First-principles data

| Formula | Space group | Case | Functional | Remark | σ (uniaxial, tension positive) [GPa] |
|---|---|---|---|---|---|
| CaCu2O2 | I41/amd | -1.6% uniaxial strain along [110] | DFT (PBE) | doubtful | -0.972 |
| ordered Mg0.2Cd0.8O | Cm | +2% strain along the [010] axis, no transverse cell relaxation | DFT (PBEsol) | - | 2.755 |